Simulation summary

r2SCAN+rVV10 run on Cs2LiMgAsTe (#11) finished: magnetic moment per atom = 0.00 Bohr magnetons per atom
r²SCAN run on Li2CaNi3O8 (#212) finished: magnetic moment per atom = 0.00 Bohr magnetons per atom
r²SCAN run on Mg12Zn7Al2 (#143) finished: magnetic moment per atom = 0.00 Bohr magnetons per atom
r²SCAN run on MgBe2(PO4)2 (R3) finished: magnetic moment per atom = 0.00 Bohr magnetons per atom
PBEsol run on ScWC (#74) finished: magnetic moment per atom = 0.00 Bohr magnetons per atom
PBE0 run on BaCaLaZnO4F (Fmmm) finished: magnetic moment per atom = 0.00 Bohr magnetons per atom
r²SCAN run on CoScS (#216) finished: magnetic moment per atom = 0.00 Bohr magnetons per atom
r2SCAN+rVV10 run on Na2ZnZrSe4 (Cm) finished: magnetic moment per atom = 0.00 Bohr magnetons per atom
r²SCAN run on Ca3ZnO4 (#152) finished: magnetic moment per atom = 0.00 Bohr magnetons per atom
r2SCAN+U run on Ba7BiCu4Ir4O24 (#1) (remark: the magnetic order is undecided) finished: magnetic moment per atom = 0.02 Bohr magnetons per atom
r2SCAN+rVV10 run on InBi (P4/nmm) finished: magnetic moment per atom = 0.00 Bohr magnetons per atom
r2SCAN+rVV10 run on Pd2Cd3 (#213) finished: magnetic moment per atom = 0.00 Bohr magnetons per atom
r²SCAN run on LuTh3C4 (Cm) (remark: the magnetic order is undecided) finished: magnetic moment per atom = 0.04 Bohr magnetons per atom
r²SCAN run on MnRhTe4 (#13) (remark: the magnetic order is undecided) finished: magnetic moment per atom = 0.65 Bohr magnetons per atom
r²SCAN run on BaSrMgMoO6 (#216) finished: magnetic moment per atom = 0.00 Bohr magnetons per atom
r²SCAN run on Mg2Rh2PtBi (#129) finished: magnetic moment per atom = 0.00 Bohr magnetons per atom
HSEsol run on strontium sulfate (#63) finished: magnetic moment per atom = 0.00 Bohr magnetons per atom
r2SCAN+rVV10 run on CaHf2N3 (C2/m) finished: magnetic moment per atom = 0.00 Bohr magnetons per atom
r2SCAN+rVV10 run on RbNaNi2Ir2AlSi3 (P4mm) finished: magnetic moment per atom = 0.00 Bohr magnetons per atom
r²SCAN run on RbTa(PO4)2 (P-3) finished: magnetic moment per atom = 0.00 Bohr magnetons per atom
r²SCAN run on promethium hexaboride (#221) (remark: 4f moments left out) finished: magnetic moment per atom = 0.00 Bohr magnetons per atom
HSE06+D3 run on ordered Ge0.125Si0.875C (#186) finished: magnetic moment per atom = 0.00 Bohr magnetons per atom
PBEsol run on K3Cu2Au11 (#11) finished: magnetic moment per atom = 0.00 Bohr magnetons per atom
r²SCAN run on Ta6Ni16Ge7C (#225) (remark: the magnetic order is undecided) finished: magnetic moment per atom = 0.04 Bohr magnetons per atom
r²SCAN run on Fe10GaB3 (#225) finished: magnetic moment per atom = 1.68 Bohr magnetons per atom
r2SCAN+U+rVV10 run on Fe7Si3O10(OH)8 (P1) (remark: the magnetic order is undecided) finished: magnetic moment per atom = 0.56 Bohr magnetons per atom
HSE06 run on AlSi3C3N (P3m1) finished: magnetic moment per atom = 0.00 Bohr magnetons per atom
r²SCAN run on Sc2ZrN (#71) finished: magnetic moment per atom = 0.00 Bohr magnetons per atom
r²SCAN run on Sc2GaC (P63/mmc) finished: magnetic moment per atom = 0.00 Bohr magnetons per atom
r²SCAN run on CuZn14Ga4Al5V8N32 (#1) finished: magnetic moment per atom = 0.00 Bohr magnetons per atom
r2SCAN+rVV10 run on Hf2CI2 (#11) finished: magnetic moment per atom = 0.00 Bohr magnetons per atom
r²SCAN run on Ba2TaO4 (#139) finished: magnetic moment per atom = 0.00 Bohr magnetons per atom